Relaxed structures from a DFT study of Br on N's site in GaAl7N8 (Cm)

They can include metastable forms and reference structures, such as a clean host or a free molecule. Learned potentials proposed many of the starting structures, and made any amorphous part.

A periodic cell (Al28BrGa4N31, charge +2), relaxed in r2SCAN with forces of up to 0.23 eV/Å left:
64
Lattice="-5.0094 -6.2314 -5.3961 5.0094 -6.2314 5.3961 -5.0098 -6.2314 5.3975" pbc="T T T"
Al -5.034 -7.824 -2.72
Al -2.67 -6.231 -2.204
N -4.386 -9.341 -1.841
Al -2.502 -9.346 -1.801
N -4.482 -6.231 -1.825
Al -2.502 -3.117 -1.799
Ga -5.031 -9.378 -0.028
N -1.91 -9.386 0.007
N -6.955 -9.338 -0.004
Al 0.006 -9.349 0.007
Br -1.873 -6.231 -0.01
N -1.91 -3.075 0.008
Al -7.516 -10.886 0.85
Al -2.51 -10.952 0.887
N -4.397 -10.938 0.911
N 0.617 -10.877 0.915
N 0.67 -7.855 0.944
N -4.457 -7.776 0.938
N 0.67 -4.607 0.944
N 0.616 -1.585 0.915
Al -2.657 -8.125 1.104
Al -2.657 -4.338 1.104
N -6.914 -14.036 2.651
Al -5.003 -14.017 2.687
N -1.903 -14.041 2.678
N -6.914 -10.888 2.651
Al -5.004 -10.909 2.686
N -1.903 -10.884 2.677
Al -0.025 -10.869 2.676
Al -5.036 -7.785 2.747
N -1.907 -7.825 2.746
Al 0.006 -7.794 2.706
Al 0.007 -4.668 2.706
N -1.906 -4.637 2.746
N -4.324 -12.463 3.51
Al -2.426 -12.462 3.528
N -4.427 -15.565 3.602
Al -2.526 -15.54 3.636
N -4.428 -9.361 3.601
Al -2.527 -9.384 3.635
N 0.623 -9.352 3.556
N -4.384 -6.231 3.561
Al -2.5 -6.231 3.6
N 0.574 -6.231 3.587
Al 2.479 -6.231 3.598
Ga -4.407 -12.462 5.391
N -1.961 -12.463 5.404
Al -0.02 -12.462 5.402
N -1.946 -9.355 5.391
Al -5.003 -9.344 5.403
Ga -0.023 -9.316 5.369
N -1.91 -6.231 5.395
Al -0.005 -6.231 5.389
N 3.061 -6.231 5.38
Ga 5.006 -6.231 5.392
Al -2.507 -7.808 6.245
N 0.553 -10.918 6.334
N 0.612 -7.756 6.308
Al 2.499 -7.741 6.284
Al -2.442 -14.068 6.355
Al -2.441 -10.857 6.355
N -1.901 -14.018 8.133
N -1.9 -10.908 8.132
Al -0.027 -10.909 8.143

A periodic cell (Al28BrGa4N31), relaxed in r2SCAN with forces of up to 0.30 eV/Å left:
64
Lattice="-5.0094 -6.2314 -5.3961 5.0094 -6.2314 5.3961 -5.0098 -6.2314 5.3975" pbc="T T T"
Al -4.971 -7.797 -2.712
Al -2.603 -6.211 -2.174
N -4.344 -9.345 -1.853
Al -2.463 -9.356 -1.784
N -4.406 -6.212 -1.815
Al -2.465 -3.122 -1.823
Ga -5.065 -9.375 -0.072
N -6.994 -9.336 -0.104
N -1.802 -3.117 -0.11
N -1.923 -9.412 0.037
Al -0.016 -9.353 0.045
Al -5.023 -6.252 -0.01
Br -1.9 -6.171 0.049
Al -7.531 -10.874 0.795
Al -2.509 -10.994 0.897
N -4.397 -10.917 0.891
N 0.605 -10.89 0.925
N -4.454 -7.796 0.922
N 0.72 -4.61 0.937
N 0.657 -1.598 0.91
N 0.663 -7.852 0.958
Al -2.651 -8.123 1.097
Al -2.728 -4.092 1.239
N -6.892 -10.881 2.592
N -6.904 -14.032 2.667
Al -4.991 -14.03 2.682
Al -4.989 -10.897 2.664
N -1.882 -10.867 2.687
Al 0.001 -10.878 2.696
Al -5.025 -7.785 2.729
N -1.889 -7.84 2.743
Al 0.025 -7.791 2.724
Al 0.042 -4.686 2.698
N -1.779 -13.902 2.757
N -1.807 -4.747 2.763
Al -2.581 -15.516 3.407
N -4.323 -12.451 3.509
Al -2.414 -12.423 3.561
N -4.375 -9.355 3.57
Al -2.491 -9.379 3.643
N 0.647 -9.35 3.566
Al 2.51 -6.27 3.629
N -4.383 -6.236 3.565
Al -2.486 -6.241 3.591
N 0.622 -6.242 3.59
N -4.523 -15.549 3.678
Ga -4.451 -12.462 5.394
N -1.951 -12.462 5.412
Al -4.965 -9.355 5.378
N -1.918 -9.357 5.403
Ga 0.028 -9.315 5.417
N 3.039 -6.315 5.432
Ga 4.982 -6.263 5.406
N -1.924 -6.228 5.384
Al -0.023 -6.192 5.362
Al -2.448 -14.079 6.303
N 0.511 -10.977 6.32
Al -2.473 -7.802 6.254
N 0.525 -7.67 6.289
Al -2.4 -10.873 6.367
Al 2.442 -7.92 6.419
N -1.886 -14.025 8.083
Al -0.002 -10.889 8.141
N -1.887 -10.93 8.159

A periodic cell (Al28BrGa4N31, charge +1, atomic moments summing to 0.4 μB), relaxed in r2SCAN with forces of up to 0.22 eV/Å left:
64
Lattice="-5.0094 -6.2314 -5.3961 5.0094 -6.2314 5.3961 -5.0098 -6.2314 5.3975" pbc="T T T"
Al -5.008 -7.812 -2.714
Al -2.637 -6.222 -2.179
Al -2.492 -9.352 -1.791
N -4.372 -9.345 -1.845
N -4.448 -6.223 -1.821
Al -2.487 -3.12 -1.815
N -6.982 -9.338 -0.06
N -1.853 -3.085 -0.062
Ga -5.055 -9.377 -0.047
N -1.921 -9.397 0.022
Al -0.01 -9.351 0.023
Br -1.907 -6.17 0.035
Al -7.527 -10.882 0.821
Al -2.513 -10.974 0.891
N -4.401 -10.93 0.9
N 0.606 -10.884 0.917
N 0.659 -7.853 0.948
N -4.458 -7.787 0.928
N 0.69 -4.61 0.942
N 0.631 -1.592 0.914
Al -2.654 -8.113 1.095
Al -2.716 -4.155 1.206
N -6.908 -10.887 2.62
N -6.914 -14.036 2.662
Al -5.004 -14.024 2.685
N -1.847 -13.971 2.717
Al -5.001 -10.904 2.674
N -1.897 -10.877 2.681
Al -0.016 -10.876 2.684
Al -5.035 -7.787 2.735
N -1.902 -7.836 2.744
Al 0.01 -7.795 2.713
Al 0.022 -4.682 2.705
N -1.852 -4.7 2.768
Al -2.557 -15.538 3.522
N -4.331 -12.458 3.509
Al -2.427 -12.444 3.545
N -4.479 -15.56 3.637
N -4.407 -9.359 3.583
Al -2.515 -9.383 3.637
N 0.631 -9.353 3.558
Al 2.49 -6.253 3.612
N -4.388 -6.236 3.562
Al -2.496 -6.24 3.598
N 0.595 -6.243 3.59
Ga -4.451 -12.461 5.392
N -1.957 -12.463 5.404
Al -0.019 -12.471 5.395
N -1.942 -9.357 5.397
Al -4.987 -9.35 5.39
Ga -0.011 -9.319 5.385
N 3.044 -6.277 5.407
N -1.919 -6.234 5.393
Al -0.016 -6.218 5.378
Ga 4.99 -6.248 5.398
Al -2.452 -14.072 6.323
N 0.519 -10.944 6.327
Al -2.498 -7.807 6.252
Al 2.472 -7.831 6.343
N 0.568 -7.722 6.299
Al -2.428 -10.87 6.358
N -1.898 -14.022 8.102
N -1.903 -10.919 8.146
Al -0.026 -10.904 8.142

A periodic cell (Al28BrGa4N31, charge +2), relaxed in r2SCAN with forces of up to 0.17 eV/Å left:
64
Lattice="-5.0094 -6.2314 -5.3961 5.0094 -6.2314 5.3961 -5.0098 -6.2314 5.3975" pbc="T T T"
Al -5.019 -7.779 -2.701
N -4.382 -9.34 -1.884
Al -2.513 -9.344 -1.852
N -4.42 -6.244 -1.751
Al -2.502 -6.221 -1.794
Al -2.476 -3.118 -1.79
Ga -4.945 -9.267 -0.073
N -6.897 -9.313 -0.023
N -1.968 -9.327 -0.013
N -1.955 -6.225 0.007
Ga -0.012 -6.181 0.013
Al 0.005 -3.156 0.021
N -1.896 -3.114 0.012
Al -5.005 -6.244 0.055
Al -6.83 -10.907 0.902
N -4.509 -10.932 0.914
Al -2.55 -10.895 0.904
Br 0.711 -10.893 0.91
N -4.385 -7.758 0.928
Al -2.519 -7.759 0.928
N 0.608 -7.789 0.913
Al -2.51 -4.666 0.914
N 0.624 -4.644 0.931
N 0.614 -1.614 0.917
N -6.913 -14 2.695
Al -5.016 -13.982 2.659
N -1.896 -14.016 2.7
N -6.831 -10.905 2.749
N -1.967 -10.897 2.721
Al -5.016 -7.818 2.664
N -1.896 -7.794 2.7
Al -0.007 -7.794 2.695
N -1.91 -4.665 2.707
Al -0.014 -4.67 2.69
Al -4.938 -10.904 2.787
Al -0.154 -10.899 3.079
N -4.385 -6.254 3.517
Al 2.469 -6.227 3.541
Al -2.504 -15.572 3.59
N -4.423 -15.543 3.554
N -4.381 -12.481 3.582
Al -2.51 -12.496 3.621
N -4.414 -9.324 3.622
Al -2.534 -9.307 3.616
N 0.624 -9.33 3.6
Al -2.474 -6.231 3.592
N 0.595 -6.231 3.552
Al -5.162 -15.26 5.206
Ga -5.18 -6.565 5.188
Al 0.078 -6.297 5.335
N -1.895 -12.459 5.406
N -1.952 -9.346 5.401
Ga -0.008 -9.329 5.449
N -1.822 -6.269 5.37
N 2.982 -6.239 5.379
Al -2.498 -14.018 6.295
Al -2.498 -10.907 6.303
N 0.609 -10.932 6.325
Al -2.491 -7.777 6.293
N 0.629 -7.759 6.32
Al 2.491 -7.82 6.322
N -1.902 -14.024 8.093
N -1.893 -10.906 8.096
Al -0.004 -10.901 8.095

A periodic cell (Al28BrGa4N31), relaxed in r2SCAN with forces of up to 0.20 eV/Å left:
64
Lattice="-5.0094 -6.2314 -5.3961 5.0094 -6.2314 5.3961 -5.0098 -6.2314 5.3975" pbc="T T T"
Al -4.974 -7.788 -2.711
N -4.372 -9.352 -1.847
Al -2.503 -9.351 -1.836
Al -2.511 -6.228 -1.781
Al -2.483 -3.116 -1.794
N -4.428 -6.242 -1.738
Ga -4.988 -9.213 -0.064
N -2.661 -12.333 0.031
N -6.931 -9.318 -0.043
N -1.981 -9.305 0.007
N -1.955 -6.225 0.017
Ga -0.012 -6.184 0.015
N -1.93 -3.148 0.014
Al -0.003 -3.082 0.04
Br 0.663 -11.036 0.83
Al -6.724 -10.924 0.896
N 0.593 -7.81 0.885
N -4.402 -7.735 0.949
Al -2.533 -7.742 0.946
Al -2.519 -4.671 0.923
N 0.627 -4.631 0.902
N -4.654 -10.814 0.994
Al -2.673 -10.806 0.953
N 0.791 -1.681 1.017
N -6.873 -14.003 2.749
Al -4.999 -13.995 2.678
N -1.869 -14 2.677
N -1.968 -10.877 2.727
Al -5.028 -7.767 2.725
N -1.877 -7.814 2.695
Al -0.002 -7.801 2.673
Al 0.005 -4.66 2.668
N -1.871 -4.632 2.69
N -6.871 -10.917 2.764
Al -4.986 -10.876 2.84
Al -0.136 -10.903 3.016
N -4.22 -6.206 3.427
N 0.566 -6.236 3.459
Al -2.497 -15.563 3.566
N -4.412 -15.549 3.568
N -4.374 -12.468 3.577
Al -2.5 -12.484 3.601
N -4.4 -9.32 3.636
Al -2.528 -9.298 3.637
N 0.625 -9.338 3.573
Al -2.379 -6.217 3.605
Al 2.475 -6.236 3.58
Ga -5.237 -6.834 5.048
Al -5.159 -15.324 5.228
N -1.91 -12.464 5.398
N -1.92 -9.365 5.399
Ga 0.005 -9.345 5.433
N -1.7 -6.282 5.37
Al 0.324 -6.261 5.351
Al -0.011 -12.466 5.458
Al -2.524 -14.032 6.277
Al -2.495 -10.901 6.307
N 0.607 -10.938 6.311
Al -2.389 -7.772 6.309
Al 2.511 -7.765 6.266
N 0.61 -7.832 6.356
N -1.939 -14.037 8.049
N -1.87 -10.911 8.103
Al 0.037 -10.916 8.096

A periodic cell (Al28BrGa4N31, charge -2), relaxed in r2SCAN with forces of up to 0.26 eV/Å left:
64
Lattice="-5.0094 -6.2314 -5.3961 5.0094 -6.2314 5.3961 -5.0098 -6.2314 5.3975" pbc="T T T"
Al -4.978 -7.788 -2.754
N -4.369 -9.36 -1.915
Al -7.502 -9.338 -1.823
Al -2.5 -9.339 -1.839
N -4.452 -6.233 -1.784
Al -2.537 -6.211 -1.786
Al -2.482 -3.088 -1.775
N -6.895 -9.301 -0.061
Ga -4.968 -9.212 -0.12
N -2.027 -9.333 0.01
Al -4.986 -6.216 0.04
N -2.124 -6.129 0.022
Al 0.001 -3.152 0.026
N -1.925 -3.083 0.035
N -2.74 -12.376 0.116
Br 0.664 -10.95 0.798
N 0.583 -4.748 0.829
Al -6.751 -10.902 0.88
N -4.399 -7.738 0.913
Al -2.518 -7.721 0.907
Al -2.553 -4.617 0.939
N 0.717 -1.68 0.937
N -4.683 -10.777 0.959
Al -2.687 -10.812 0.971
N 0.746 -7.935 1.074
Al 0.027 -4.708 2.621
N -6.977 -13.978 2.687
N -1.857 -14.004 2.69
N -1.908 -10.832 2.715
N -1.847 -7.807 2.678
Al 0.041 -7.808 2.722
Al -4.99 -7.748 2.69
N -1.841 -4.621 2.68
N -6.878 -10.888 2.761
Al -4.986 -10.816 2.796
Al -5.063 -13.95 2.861
Al -0.09 -10.864 2.979
N -4.25 -12.327 3.4
N -4.16 -6.221 3.366
N -4.361 -15.615 3.547
N 0.584 -6.232 3.512
Al -2.448 -12.445 3.577
N -4.396 -9.28 3.622
Al -2.516 -9.287 3.617
Al -2.343 -6.207 3.575
N 0.633 -9.336 3.664
Al 2.529 -6.246 3.666
Ga -5.225 -6.736 5.018
Al -5.203 -15.034 5.135
Ga -5.118 -12.662 5.221
N -1.876 -12.471 5.388
N -1.978 -9.373 5.398
N -1.719 -6.274 5.361
Al 0.305 -6.272 5.405
Ga -0.052 -9.335 5.494
Al -2.469 -14.039 6.31
Al -2.536 -10.948 6.294
N 0.57 -10.919 6.324
Al -2.442 -7.763 6.276
Al 2.41 -7.775 6.348
N 0.518 -7.842 6.452
N -1.874 -14.03 8.083
N -1.888 -10.92 8.106
Al 0.034 -10.922 8.108

A periodic cell (Al28BrGa4N31, charge -4), relaxed in r2SCAN with forces of up to 0.26 eV/Å left:
64
Lattice="-5.0094 -6.2314 -5.3961 5.0094 -6.2314 5.3961 -5.0098 -6.2314 5.3975" pbc="T T T"
Al -4.991 -7.749 -2.73
N -4.346 -9.322 -1.882
Al -2.489 -9.364 -1.839
Al -7.486 -9.341 -1.831
N -4.348 -6.314 -1.752
Al -2.483 -6.245 -1.768
Al -2.445 -3.108 -1.823
N -6.873 -9.275 -0.101
N -1.956 -9.307 -0.012
Ga -4.918 -9.196 -0.04
N -1.927 -6.244 0.029
N -1.928 -3.163 0.015
N -2.899 -12.49 0.056
Al -2.009 -11.085 0.751
N 0.587 -7.77 0.827
Al -6.69 -10.89 0.906
N -4.798 -10.839 0.929
N 0.587 -4.566 0.861
Al -2.55 -7.761 0.953
N -4.41 -7.669 0.961
Al -2.464 -4.69 0.959
N 0.67 -1.526 0.971
Br 0.992 -10.802 1.092
N -1.901 -14.023 2.649
N -1.914 -10.908 2.648
Al 0.038 -7.777 2.629
Al 0.044 -4.635 2.649
Al -5.022 -14.055 2.66
N -6.887 -14.019 2.74
N -1.845 -7.821 2.688
N -1.806 -4.628 2.715
N -6.777 -10.947 2.84
Al -4.905 -10.885 2.759
Al -5.038 -7.717 2.822
Al -0.135 -10.855 3.331
N 0.558 -6.209 3.415
N -4.353 -12.5 3.517
N 0.742 -9.205 3.494
N -4.142 -6.205 3.519
N -4.389 -15.557 3.609
Al -2.48 -12.473 3.56
N -4.363 -9.335 3.58
Al -2.501 -9.336 3.603
Al 2.504 -6.327 3.618
Al -2.335 -6.221 3.614
Ga 4.656 -6.544 5.081
Al -5.119 -15.394 5.264
N -1.982 -12.474 5.391
Ga -5.001 -12.391 5.364
Al -0.035 -12.293 5.434
Ga -0.13 -9.628 5.375
N -2.114 -9.291 5.437
Al -5.031 -9.172 5.351
N -1.729 -6.28 5.377
Al 0.256 -6.312 5.357
Al -2.524 -14.045 6.234
Al -2.539 -10.888 6.281
N 0.467 -8.001 6.328
Al 2.345 -7.882 6.266
Al -2.481 -7.716 6.308
N 0.739 -10.996 6.547
N -1.925 -14.064 7.967
N -1.882 -10.937 8.096
Al 0.055 -10.952 8.222

A periodic cell (Al28BrGa4N31, charge -3, atomic moments summing to 0.4 μB), relaxed in r2SCAN with forces of up to 0.27 eV/Å left:
64
Lattice="-5.0094 -6.2314 -5.3961 5.0094 -6.2314 5.3961 -5.0098 -6.2314 5.3975" pbc="T T T"
Al -5.004 -7.749 -2.736
N -4.358 -9.323 -1.898
Al -2.498 -9.342 -1.861
Al -7.498 -9.35 -1.8
N -4.355 -6.299 -1.763
Al -2.478 -6.22 -1.776
Al -2.407 -3.096 -1.811
N -6.849 -9.288 -0.061
Ga -4.906 -9.188 -0.068
Al -0.14 -9.218 -0.114
N -1.999 -9.303 -0.02
N -1.916 -6.227 0.021
N -1.883 -3.141 0.018
Al -2.42 -10.984 0.82
N 0.593 -7.809 0.83
Al -6.636 -10.892 0.909
N -4.635 -10.835 0.933
N -4.397 -7.668 0.923
Al -2.536 -7.739 0.935
N 0.595 -4.601 0.87
N 0.632 -1.515 0.946
Al -2.461 -4.675 0.952
Br 0.973 -10.848 1.081
Al 0.043 -7.79 2.625
Al -5.026 -14.063 2.669
N -6.898 -13.996 2.728
N -1.907 -14.031 2.672
N -1.965 -10.906 2.659
N -1.84 -7.828 2.679
Al -4.979 -7.731 2.736
N -1.823 -4.63 2.721
Al 0.029 -4.642 2.65
N -6.743 -10.925 2.81
Al -4.875 -10.887 2.785
Al -0.156 -10.837 3.327
N 0.56 -6.215 3.409
N -4.353 -12.509 3.529
N 0.782 -9.215 3.468
N -4.146 -6.248 3.482
N -4.403 -15.574 3.621
Al -2.483 -12.487 3.585
N -4.374 -9.312 3.59
Al -2.498 -9.323 3.627
Al 2.489 -6.275 3.598
Al -2.33 -6.23 3.611
Ga 4.687 -6.424 5.095
Al 0.268 -6.371 5.341
N -1.972 -12.482 5.407
Ga -4.994 -12.423 5.371
Al -0.032 -12.297 5.419
Ga -0.144 -9.628 5.356
Al -4.978 -9.233 5.385
N -1.695 -6.271 5.379
N 2.141 -6.316 5.423
N -2.148 -9.278 5.458
Al -2.511 -14.049 6.272
Al -2.528 -10.89 6.285
N 0.467 -8.022 6.333
Al 2.351 -7.903 6.294
Al -2.501 -7.7 6.307
N 0.736 -10.995 6.52
N -1.868 -14.019 8.022
N -1.888 -10.918 8.091
Al 0.049 -10.965 8.205

A periodic cell (Al28BrGa4N31, charge -1, atomic moments summing to 0.5 μB), relaxed in r2SCAN with forces of up to 0.19 eV/Å left:
64
Lattice="-5.0094 -6.2314 -5.3961 5.0094 -6.2314 5.3961 -5.0098 -6.2314 5.3975" pbc="T T T"
Al -4.966 -7.794 -2.723
N -4.369 -9.358 -1.851
Al -2.5 -9.345 -1.841
N -4.36 -6.308 -1.775
Al -2.486 -6.238 -1.791
Al -2.461 -3.106 -1.801
Al -0.147 -9.109 -0.151
Ga -4.992 -9.184 -0.066
N -2.708 -12.336 0.023
N -6.936 -9.311 -0.04
N -1.987 -9.299 -0.001
N -1.934 -6.217 0.013
N -1.909 -3.145 0.011
Al 0.01 -3.082 0.031
Br 0.631 -11.019 0.922
Al -6.736 -10.916 0.896
Al -2.691 -10.803 0.937
N 0.588 -7.806 0.878
N -4.413 -7.685 0.921
Al -2.543 -7.726 0.931
Al -2.493 -4.666 0.932
N 0.625 -4.633 0.897
N -4.668 -10.8 0.977
N 0.793 -1.689 1.008
N -6.851 -14.012 2.739
Al -4.984 -14.015 2.66
N -1.871 -14 2.674
N -2.01 -10.866 2.696
N -1.883 -7.806 2.686
Al -0.002 -7.796 2.66
Al -5.012 -7.746 2.703
Al 0.011 -4.659 2.666
N -1.857 -4.63 2.703
N -6.849 -10.915 2.764
Al -4.968 -10.871 2.824
Al -0.189 -10.899 3.244
N 0.559 -6.231 3.446
N 0.684 -9.282 3.526
N -4.215 -6.213 3.464
N -4.406 -15.553 3.589
Al -2.495 -15.56 3.571
N -4.372 -12.474 3.557
Al -2.496 -12.469 3.597
N -4.406 -9.303 3.623
Al -2.531 -9.298 3.633
Al -2.373 -6.215 3.611
Al 2.469 -6.234 3.58
Ga -5.226 -6.803 5.08
Al 0.314 -6.279 5.347
N -1.953 -12.483 5.411
Ga -5.007 -12.419 5.395
Al -0.033 -12.37 5.398
Ga -0.018 -9.444 5.385
N -1.963 -9.34 5.411
N -1.703 -6.276 5.374
Al -2.53 -14.034 6.29
Al -2.495 -10.899 6.298
N 0.594 -7.879 6.328
Al -2.388 -7.765 6.313
Al 2.501 -7.767 6.252
N 0.665 -10.947 6.393
N -1.91 -14.02 8.054
N -1.866 -10.91 8.103
Al 0.048 -10.921 8.126

A periodic cell (Al28BrGa4N31, charge +1, atomic moments summing to 0.6 μB), relaxed in r2SCAN with forces of up to 0.29 eV/Å left:
64
Lattice="-5.0094 -6.2314 -5.3961 5.0094 -6.2314 5.3961 -5.0098 -6.2314 5.3975" pbc="T T T"
Al -5.004 -7.778 -2.685
N -4.379 -9.34 -1.853
Al -2.511 -9.338 -1.84
Al -2.505 -6.222 -1.783
Al -2.477 -3.112 -1.789
N -4.42 -6.242 -1.727
N -2.102 -12.435 -0.003
N -6.908 -9.312 -0.027
Ga -4.954 -9.257 -0.048
N -1.969 -9.316 -0.003
N -1.959 -6.228 0.016
Ga -0.015 -6.168 0.011
N -1.931 -3.138 0.021
Al -0.01 -3.087 -0.007
Al -5.014 -6.243 0.075
Br 0.678 -10.972 0.86
Al -6.842 -10.909 0.9
N -4.527 -10.922 0.923
Al -2.556 -10.881 0.914
Al -2.53 -7.756 0.943
N 0.6 -7.785 0.9
Al -2.518 -4.674 0.923
N 0.615 -4.615 0.911
N -4.401 -7.755 0.966
N 0.677 -1.621 0.993
N -6.893 -13.997 2.716
Al -5.008 -13.981 2.666
N -1.89 -14.013 2.7
N -1.944 -10.896 2.72
Al -5.033 -7.804 2.743
N -1.883 -7.793 2.704
Al 0.001 -7.791 2.685
N -1.889 -4.652 2.704
Al -0.003 -4.652 2.679
N -6.842 -10.908 2.752
Al -4.945 -10.911 2.783
Al -0.124 -10.904 3.041
N -4.321 -6.191 3.477
N 0.59 -6.223 3.536
Al 2.468 -6.226 3.546
Al -2.501 -15.571 3.585
N -4.418 -15.533 3.558
N -4.374 -12.48 3.58
Al -2.501 -12.486 3.614
N -4.376 -9.368 3.597
Al -2.516 -9.313 3.616
N 0.625 -9.329 3.587
Al -2.455 -6.217 3.596
Ga -5.266 -6.797 5.058
Al -5.153 -15.287 5.222
Al 0.104 -6.285 5.334
N -1.904 -12.454 5.404
N -1.939 -9.341 5.402
Ga -0.003 -9.333 5.439
N -1.795 -6.273 5.371
Al -2.512 -14.017 6.282
Al -2.507 -10.894 6.299
N 0.602 -10.926 6.322
Al -2.473 -7.772 6.307
N 0.625 -7.763 6.321
Al 2.492 -7.811 6.312
N -1.94 -14.026 8.063
N -1.895 -10.898 8.095
Al 0.002 -10.89 8.094

A periodic cell (Al28BrGa4N31, charge +2), relaxed in r2SCAN with forces of up to 0.19 eV/Å left:
64
Lattice="-5.0094 -6.2314 -5.3961 5.0094 -6.2314 5.3961 -5.0098 -6.2314 5.3975" pbc="T T T"
Al -5.002 -7.785 -2.69
Al -2.49 -9.328 -1.858
Al -7.53 -9.392 -1.826
N -4.38 -9.346 -1.847
N -4.343 -6.267 -1.776
Al -2.446 -6.301 -1.743
Al -2.423 -3.045 -1.739
N -6.968 -9.324 -0.03
Ga -5.041 -9.302 -0.032
N -1.909 -9.327 -0.048
Al -4.996 -6.234 0.004
N -1.955 -6.233 0.039
Ga -0.032 -6.227 0.05
N -1.903 -3.111 0.044
Al -0.026 -3.114 0.052
Al -2.671 -10.895 0.518
Al -7.446 -10.907 0.816
N -4.474 -10.933 0.902
N 0.688 -10.874 0.865
N -4.397 -7.762 0.922
Al -2.515 -7.796 0.911
N 0.602 -7.831 0.925
Al -2.522 -4.668 0.912
N 0.616 -4.641 0.923
N 0.604 -1.572 0.924
N -1.905 -14.057 2.706
N -6.895 -14.014 2.693
Al -5.025 -14.047 2.678
N -7.022 -10.907 2.706
Al -5.056 -10.906 2.703
Br -1.794 -10.897 2.698
Al 0.686 -10.903 2.7
Al -5.03 -7.755 2.679
N -1.905 -7.759 2.708
Al 0.006 -7.792 2.708
N -1.891 -4.668 2.688
Al 0.003 -4.668 2.698
Al 2.491 -6.246 3.538
N -4.417 -15.579 3.586
N -4.453 -12.474 3.571
N -4.493 -9.331 3.612
N 0.698 -9.299 3.588
N -4.383 -6.229 3.551
Al -2.493 -6.183 3.575
N 0.594 -6.226 3.587
Al -2.651 -12.785 3.791
Al -2.681 -9.021 3.785
N 3.046 -6.248 5.344
Al -4.997 -15.584 5.386
N -1.911 -12.494 5.44
N -1.966 -9.317 5.438
Ga -0.001 -9.344 5.396
N -1.903 -6.251 5.372
Al -0.02 -6.267 5.372
Al -2.517 -14.051 6.343
Al -2.512 -10.908 6.304
N 0.594 -10.933 6.31
Al -2.514 -7.751 6.339
N 0.61 -7.753 6.316
Al 2.492 -7.785 6.304
N -1.888 -14.015 8.091
N -1.906 -10.907 8.091
Al -0.009 -10.906 8.09
Ga -0.001 -12.454 10.781

A periodic cell (Al28BrGa4N31), relaxed in r2SCAN with forces of up to 0.29 eV/Å left:
64
Lattice="-5.0094 -6.2314 -5.3961 5.0094 -6.2314 5.3961 -5.0098 -6.2314 5.3975" pbc="T T T"
Al -5.037 -7.749 -2.73
N -4.484 -9.282 -1.91
Al -2.567 -9.536 -1.777
Al -7.507 -9.385 -1.813
N -4.356 -6.263 -1.79
Al -2.459 -6.344 -1.749
Ga -5.016 -9.333 -0.056
N -6.959 -9.315 -0.011
N -1.82 -9.241 0.024
Al -4.997 -6.235 -0.015
N -1.954 -6.227 0.033
N -1.9 -3.119 0.039
Ga -0.033 -6.242 0.06
Al -0.024 -3.103 0.054
Al -2.758 -10.891 0.216
Al -7.418 -10.907 0.831
N 0.717 -10.872 0.86
N -4.41 -7.76 0.918
Al -2.514 -7.79 0.911
N 0.643 -7.823 0.921
Al -2.502 -4.669 0.9
N 0.621 -4.642 0.912
N 0.632 -1.577 0.913
N -4.538 -10.943 0.955
Br -1.84 -10.898 2.597
N -6.927 -14.09 2.726
Al -5.059 -14.074 2.689
N -1.933 -14.054 2.703
N -7.045 -10.907 2.732
Al -5.084 -10.908 2.724
Al 0.688 -10.902 2.692
N -1.927 -7.76 2.702
Al -0.018 -7.819 2.676
Al -5.057 -7.726 2.686
N -1.895 -4.668 2.684
Al 0.01 -4.669 2.712
N 0.493 -6.283 3.544
N -4.355 -6.218 3.542
N -4.387 -15.587 3.581
N -4.478 -12.485 3.579
N -4.512 -9.322 3.614
N 0.689 -9.303 3.576
Al -2.47 -6.191 3.585
Al 2.424 -6.036 3.619
Al -2.664 -12.757 3.748
Al 2.576 -9.233 3.652
Al -2.689 -9.046 3.739
Al -4.976 -15.572 5.389
N -1.906 -12.493 5.387
N -1.965 -9.313 5.385
Ga -0.004 -9.346 5.378
N -1.905 -6.263 5.39
Al -0.013 -6.255 5.36
N 3.121 -6.33 5.412
Ga -4.998 -6.225 5.381
Al -2.497 -10.906 6.243
N 0.636 -10.935 6.265
N 0.595 -7.763 6.318
Al 2.488 -7.797 6.309
Al -2.491 -14.02 6.358
Al -2.502 -7.782 6.357
N -1.796 -10.906 7.915
Al 0.036 -10.903 8.047
N -1.913 -13.939 8.124

A periodic cell (Al28BrGa4N31, charge +1, atomic moments summing to 0.4 μB), relaxed in r2SCAN with forces of up to 0.20 eV/Å left:
64
Lattice="-5.0094 -6.2314 -5.3961 5.0094 -6.2314 5.3961 -5.0098 -6.2314 5.3975" pbc="T T T"
Al -5.018 -7.771 -2.71
N -4.431 -9.317 -1.876
Al -7.521 -9.388 -1.822
Al -2.525 -9.425 -1.816
N -4.353 -6.265 -1.787
Al -2.455 -6.322 -1.752
Al -2.43 -3.024 -1.747
N -6.971 -9.318 -0.022
Ga -5.039 -9.313 -0.043
N -1.857 -9.269 -0.017
Al -4.999 -6.233 -0.009
N -1.956 -6.227 0.031
Ga -0.034 -6.233 0.048
N -1.902 -3.117 0.036
Al -0.025 -3.109 0.047
Al -2.738 -10.893 0.288
Al -7.435 -10.908 0.822
N -4.516 -10.936 0.922
N 0.7 -10.873 0.858
N -4.405 -7.759 0.917
Al -2.515 -7.79 0.907
N 0.621 -7.823 0.921
Al -2.514 -4.668 0.902
N 0.616 -4.642 0.914
N 0.617 -1.578 0.918
Br -1.828 -10.899 2.608
N -6.913 -14.059 2.708
Al -5.043 -14.062 2.681
N -1.917 -14.057 2.701
N -7.035 -10.908 2.716
Al -5.069 -10.906 2.707
Al 0.676 -10.903 2.691
N -1.915 -7.758 2.702
Al -0.006 -7.804 2.69
Al -5.045 -7.739 2.681
N -1.894 -4.668 2.683
Al 0.004 -4.669 2.7
N -4.37 -6.222 3.544
N -4.402 -15.584 3.58
N -4.467 -12.48 3.569
N -4.502 -9.325 3.608
N 0.691 -9.302 3.578
N 0.546 -6.253 3.563
Al -2.485 -6.188 3.578
Al 2.461 -6.151 3.578
Al -2.654 -12.764 3.76
Al -2.681 -9.041 3.753
Al -4.986 -15.575 5.384
N -1.91 -12.491 5.408
N -1.965 -9.318 5.406
Ga -0.003 -9.345 5.383
N -1.909 -6.259 5.379
Al -0.024 -6.261 5.364
N 3.092 -6.304 5.373
Ga -5.003 -6.226 5.381
Al -2.508 -14.032 6.346
Al -2.506 -10.906 6.272
N 0.613 -10.933 6.284
Al -2.511 -7.77 6.345
N 0.6 -7.758 6.313
Al 2.49 -7.794 6.303
N -1.852 -10.907 8
N -1.904 -13.972 8.105
Al 0.013 -10.905 8.065
